Calculated properties

Formula; Space group; Method; Volume per atom [Å³/atom]
BiZn2NaKSb; Cm, no. 8; r2SCAN; 29.2